DFT results

crystal  symmetry  method  result
Np1 Pd1 Rb1 Se3  No. 11  r²SCAN+rVV10  volume 29 Å³ per atom
Cl4 Cs2 F2 U1  No. 2  r²SCAN+U  distance to the next valence band of its spin 0.13 eV; distance to the valence top of the other spin 1.82 eV
BiAuF6  P41212  r2SCAN  hole mass (in the ab plane) 0.62 m_e; hole mass (along c) 4.5 m_e
Ti8InBi2  C2/m  r2SCAN  quadrupole coupling size (Bi) 104 MHz; highest NQR line (Bi) 16.4 MHz
La3 P1 Se2  No. 15  r²SCAN+rVV10  volume 28 Å³ per atom
Bi2 Cl8 Te7  No. 2  r²SCAN+rVV10  nearest neighbours (Bi–Cl) 2.54 Å; nearest neighbours (Te–Te) 2.75 Å
YSF (yttrium sulfide fluoride)  No. 12  r2SCAN  mean Bader basin volume (Y) 13.7 Å³; mean Bader basin volume (S) 30.8 Å³; mean Bader basin volume (F) 13.8 Å³
Pt9 Ti2 Zr1  No. 123  r2SCAN  formation energy -1.0 eV per atom